DFT results

## PtS2 [#186]
r²SCAN+rVV10 results
electron density of states mass: 1.2 m_e
effective density of conduction states at 300 K: 3.1e+19 per cm³
distance to the next conduction band: 0.80 eV
hole mass: 1.9 m_e
hole density of states mass: 8.1 m_e
effective density of valence states at 300 K: 5.8e+20 per cm³

## Na2Cr2AsSe6 [C2/m]
DFT (r2SCAN) results
electron density of states mass: 1.7 m_e
effective density of conduction states at 300 K: 5.5e+19 per cm³
distance to the next conduction band of its spin: 1.00 eV
distance to the conduction bottom of the other spin: 1.81 eV
hole mass: 1.0 m_e
hole density of states mass: 3.4 m_e